Simulation summary

Q: What does DFT-HSE06 give for a threefold-coordinated N with a dangling bond (bonded to two Si and one Ga) near Si₃N₄/GaN interfaces on polar GaN faces (1.3 Å into the amorphous Si3N4 from interface 1, the Ga face, (0001), of GaN against Si3N4, total charge 0, reaction: N-H + H′2 → N-H′ + HH′) (remark: one path at one site in one model; an end point may not be fully relaxed; not checked against measurements)?
A: The EIS − [E(neutral passivated site) + E(H₂, gas)] is 1.24 eV.

Task: estimate the DFT-HSE06 result for an Al DB with three N back bonds near the Si₃N₄/Al₀.₂₅Ga₀.₇₅N interfaces on the polar faces (0.7 Å into the Al0.25Ga0.75N from interface 1, the metal face, (0001), of Al0.25Ga0.75N against Si3N4, total charge 0, reaction: Al-H + H′2 → Al-H′ + HH′) (remark: one path at one site in one model; not checked against measurements).
Answer: EIS − [E(neutral passivated site) + E(H₂, gas)] 0.84 eV and ΔE of the final state (reference: passivated site alone at q = 0 and free H₂) 0.84 eV

Q: What does DFT-r2SCAN give for a threefold-coordinated Ge atom with one dangling bond and three O neighbours, near the interface between GeO₂ and Ge(001) (3.7 Å into the amorphous GeO2 from interface 2, total charge 0, reaction: Ge-H + H′2 → Ge-H′ + HH′) (remark: one path at one site in one model; not checked against measurements)?
A: The EIS − [E(neutral passivated site) + E(H₂, gas)] is -0.05 eV and the E(TS) w.r.t. isolated passivated site (q = 0) + gas-phase H₂ is 3.11 eV.

Q: What does r²SCAN+rVV10 give for a near-interface O dangling bond bonded to two Hf for a-HfO₂ on 1L-WS₂ (1.1 Å into the amorphous HfO2 from interface 2, total charge 0, reaction: O-H + H′2 → O-H′ + HH′) (remark: one path at one site in one model; not checked against measurements)?
A: The EIS − [E(neutral passivated site) + E(H₂, gas)] is 0.35 eV, the E(TS) w.r.t. isolated passivated site (q = 0) + gas-phase H₂ is 3.12 eV and the ΔE of the final state (reference: passivated site alone at q = 0 and free H₂) is 0.35 eV.

Q: What does DFT-r2SCAN give for a Si dangling-bond defect (nearest neighbors: two O, one Si) near the Si₀.₇₅Ge₀.₂₅(110)/SiO₂ interface with the Si₀.₇₅Ge₀.₂₅ epitaxially strained to Si (1.4 Å into the amorphous SiO2 from interface 1, total charge 0, reaction: Si-H + H′2 → Si-H′ + HH′) (remark: one path at one site in one model; the same calculation in HSE06 missed its lab check)?
A: The EIS − [E(neutral passivated site) + E(H₂, gas)] is 0.47 eV, the E(TS) w.r.t. isolated passivated site (q = 0) + gas-phase H₂ is 2.40 eV and the ΔE of the final state (reference: passivated site alone at q = 0 and free H₂) is 0.03 eV.

Task: estimate the DFT-HSE06 result for a Si dangling bond (backed by two O and one Si) near the interface of SiO2 on Si(001) (model 2) (0.9 Å into the amorphous SiO2 from interface 1, total charge 0, reaction: Si-H + H′2 → Si-H′ + HH′) (remark: one path at one site in one model; this method missed its lab check).
Answer: EIS − [E(neutral passivated site) + E(H₂, gas)] 0.12 eV, E(TS) w.r.t. isolated passivated site (q = 0) + gas-phase H₂ 2.41 eV and ΔE of the final state (reference: passivated site alone at q = 0 and free H₂) 0.01 eV

Q: What does DFT-r2SCAN give for a Si dangling bond (backed by three Si, a model of the Pb1 centre) near the interface of Si₄O₅N₂/Si(001) (1.0 Å into the Si from interface 2, total charge 0, reaction: Si-H + H′2 → Si-H′ + HH′) (remark: one path at one site in one model; an end point may not be fully relaxed; the same calculation in HSE06 missed its lab check)?
A: The EIS − [E(neutral passivated site) + E(H₂, gas)] is 0.44 eV, the E(TS) w.r.t. isolated passivated site (q = 0) + gas-phase H₂ is 3.66 eV and the ΔE of the final state (reference: passivated site alone at q = 0 and free H₂) is 0.44 eV.

Q: What does HSE06+D3(BJ) give for an O dangling bond on an O with a single Hf neighbor near the interface of amorphous HfO₂ on single-layer WSe₂ (1.2 Å into the amorphous HfO2 from interface 1, total charge 0, reaction: O-H + H′2 → O-H′ + HH′) (remark: one path at one site in one model; not checked against measurements)?
A: The EIS − [E(neutral passivated site) + E(H₂, gas)] is -0.18 eV and the ΔE of the final state (reference: passivated site alone at q = 0 and free H₂) is -0.18 eV.

Q: What does RPBE give for near-interface trivalent silicon (two N back bonds, one O back bond), Si₂N₂O on Si(001) (3.4 Å into the amorphous Si2N2O from interface 2, total charge 0, reaction: Si-H + H′2 → Si-H′ + HH′) (remark: one path at one site in one model; not checked against measurements)?
A: The EIS − [E(neutral passivated site) + E(H₂, gas)] is 0.66 eV, the E(TS) w.r.t. isolated passivated site (q = 0) + gas-phase H₂ is 2.94 eV and the ΔE of the final state (reference: passivated site alone at q = 0 and free H₂) is 0.66 eV.

Q: What does r²SCAN+rVV10 give for a Si dangling bond back-bonded to three O atoms near the interface of SiO₂ on the polar (0001) and (000-1) faces of 4H-SiC (4.6 Å into the amorphous SiO2 from interface 1, the Si face, (0001), of 4H-SiC against SiO2, total charge 0, reaction: Si-H + H′2 → Si-H′ + HH′) (remark: one path at one site in one model; the same calculation in HSE06 missed its lab check)?
A: The EIS − [E(neutral passivated site) + E(H₂, gas)] is -0.11 eV, the E(TS) w.r.t. isolated passivated site (q = 0) + gas-phase H₂ is 2.71 eV and the ΔE of the final state (reference: passivated site alone at q = 0 and free H₂) is -0.07 eV.

Task: estimate the r²SCAN+rVV10 result for an N dangling bond bonded to three Ga in the Al₂O₃/Al₀.₂₅Ga₀.₇₅N(0001) interfacial region (1.0 Å into the Al0.25Ga0.75N from interface 2, the N face, (000-1), of Al0.25Ga0.75N against Al2O3, total charge 0, reaction: N-H + H′2 → N-H′ + HH′) (remark: one path at one site in one model; not checked against measurements).
Answer: EIS − [E(neutral passivated site) + E(H₂, gas)] 0.76 eV, E(TS) w.r.t. isolated passivated site (q = 0) + gas-phase H₂ 2.67 eV and ΔE of the final state (reference: passivated site alone at q = 0 and free H₂) 0.76 eV

Task: estimate the DFT-HSE06 result for an As dangling bond (backed by one Al, one Ga and one In) near the interface of Al2O3 on As-terminated In0.5Ga0.5As(001) (1.0 Å into the In0.5Ga0.5As from interface 2, the lower As-terminated (001) face of In0.5Ga0.5As against Al2O3, total charge 0, reaction: As-H + H′2 → As-H′ + HH′) (remark: one path at one site in one model; an end point may not be fully relaxed; not checked against measurements).
Answer: EIS − [E(neutral passivated site) + E(H₂, gas)] 0.33 eV

Task: estimate the RPBE result for threefold-coordinated Si with back bonds to one Ge, one O and one Si near the interface of HfO₂/SiO₂ on Si-strained Si₀.₇₅Ge₀.₂₅(001) (0.6 Å into the Si0.75Ge0.25 from interface 1, the upper (001) face of Si0.75Ge0.25 against SiO2, total charge 0, reaction: Si-H + H′2 → Si-H′ + HH′) (remark: one path at one site in one model; the same calculation in HSE06 missed its lab check).
Answer: EIS − [E(neutral passivated site) + E(H₂, gas)] 0.85 eV and ΔE of the final state (reference: passivated site alone at q = 0 and free H₂) 0.56 eV

Q: What does HISS give for a Si dangling bond (backed by two Si and one O) near the interface of HfO2/SiO2 on Si(001) (0.6 Å into the Si from interface 1, the upper (001) face of Si against SiO2, total charge 0, reaction: Si-H + H′2 → Si-H′ + HH′) (remark: one path at one site in one model; the same calculation in HSE06 missed its lab check)?
A: The EIS − [E(neutral passivated site) + E(H₂, gas)] is 0.54 eV and the ΔE of the final state (reference: passivated site alone at q = 0 and free H₂) is 0.12 eV.

Q: What does RPBE give for silicon dangling bond with two Si neighbors and one O neighbor, near the interface between Si(001) and HfO₂ (0.6 Å into the Si from interface 2, the lower (001) face of Si against HfO2, total charge 0, reaction: Si-H + H′2 → Si-H′ + HH′) (remark: one path at one site in one model; the reactants have a lower arrangement; the same calculation in HSE06 missed its lab check)?
A: The EIS − [E(neutral passivated site) + E(H₂, gas)] is 0.78 eV.

Task: estimate the r²SCAN+rVV10 result for a dangling bond on an N atom bonded to two Si, near the Si₃N₄–Si(001) interface (3.3 Å into the amorphous Si3N4 from interface 1, total charge 0, reaction: N-H + H′2 → N-H′ + HH′) (remark: one path at one site in one model; not checked against measurements).
Answer: EIS − [E(neutral passivated site) + E(H₂, gas)] 0.38 eV, E(TS) w.r.t. isolated passivated site (q = 0) + gas-phase H₂ 3.27 eV and ΔE of the final state (reference: passivated site alone at q = 0 and free H₂) 0.07 eV

Q: What does RPBE give for a Ga dangling bond (backed by three N) near the interface of SiO2 on the polar faces of GaN (0.7 Å into the GaN from interface 1, the Ga face, (0001), of GaN against SiO2, total charge 0, reaction: Ga-H + H′2 → Ga-H′ + HH′) (remark: one path at one site in one model; an end point may not be fully relaxed; not checked against measurements)?
A: The EIS − [E(neutral passivated site) + E(H₂, gas)] is 0.85 eV.